Calculated properties

Calculations on Ti2TaMo3 (No. 156) with TASK yield a density of states N(E) averaged over approximately EF ± 0.4 eV of 0.886 states/eV per atom.
Calculations on a Li2SrSe2(11-20) slab (No. 164) (12.9 Å thick) with SG4 yield a valence band maximum below the vacuum level of 4.69 eV.
With MS1, we obtain for a neutral Y-on-Lu antisite in YLuO3 (R3c) (30-atom cell, from the pure elements) (remark: doubtful: it includes the strain energy of another functional's geometry) a formation energy E_f of -0.18 eV.
With HSE, we obtain for a neutral vacancy on the ruthenium sublattice in RuCo2Al3 (No. 123) (24-atom supercell, referenced to the pure elements) (remark: doubtful: it includes the strain energy of another functional's geometry) a formation energy E_f of 1.60 eV.
Calculations on Ag4TeO4S (No. 198) with MACE-MPA-0 (machine-learned potential) yield a ΔEf of -0.78 eV/atom.
Calculations on CaAgF3 (R3c) with GGA-PBEsol (remark: without LO-TO splitting) yield a highest Γ-point phonon frequency of 408 cm^-1.
With GGA-PBEsol, we obtain for a DyMn2Ge2(100) slab (No. 139) (7.8 Å thick) a vacuum work function of 4.09 eV.
With optB88-vdW, we obtain for a neutral Li interstitial in LiInP2O7 (P21) (44-atom cell) a net spin magnetization integrated over the cell of 1 Bohr magnetons and a maximum site-projected spin moment of 0.431 Bohr magnetons.